Computed values

low-density a-InGaZnO₄ (ρ = 4.75 g/cm³), O atom (bonded to 1 In, 1 Ga and 1 Zn; to 1 In and 2 Ga without the defect; 1.46 Å from the defect) at interstitial H (charge +1; as a hydroxyl; nearest metals Ga at 2.2 Å, Zn at 2.3 Å, Zn at 2.4 Å, In at 3.1 Å and Ga at 3.1 Å) by LAK on r²SCAN geometries (remark: such values missed their lab check; a learned potential made the glass; includes a lasting rearrangement of the glass; the sign means little, as η is near 1) => ¹⁷O quadrupolar coupling constant C_Q 2.42 MHz
amorphous In-Ga-Zn-O (In:Ga:Zn = 1:3:2), O atom (bonded to 2 Ga and 1 Zn; 2.86 Å from the defect) at an O vacancy holding two H (charge +2; as one H on metal and a hydroxyl; the missing O was bonded to 2 Ga and 1 Zn; nearest metals Ga at 1.9 Å, Ga at 2.0 Å, Zn at 2.9 Å, Ga at 3.3 Å and Ga at 3.3 Å) by DFT (r2SCAN) (remark: such values missed their lab check; a learned potential made the glass) => ¹⁷O quadrupolar coupling constant C_Q 5.28 MHz, EFG asymmetry parameter η 0.69